DFT results

## dissociation of adsorbed CH2C(CH2)CHO into adsorbed CH2C(CH2)CO and H on Ru(0001)
RPBE//rev-vdW-DF2 results
remark: not checked against measurements
reaction energy (each species adsorbed separately): -0.20 eV

## reaction cyclo[C(CH2CH3)CH2CHCHCHCH]* → PhEt* + H* on Mo(110), PhEt: ethylbenzene
rev-vdW-DF2 results
remark: not checked against measurements
reaction energy (each species adsorbed separately): -0.95 eV